Task: estimate the r2SCAN with semicore states result for an In atom (bonded to 5 O at 2.07 to 2.26 Å) in amorphous InGaZnO4 of low density (5.24 g/cm³) (defect-free, quenched sample 6) (remark: such values missed their lab check, which had only other elements; a learned potential made the glass).
Answer: C_Q (e²qQ/h) of ¹¹⁵In 107 MHz